Calculated properties

SnSi4C5 (P3m1), +1.5% biaxial strain in the (0001) plane / PBEsol / strain normal to the (0001) plane -0.383 %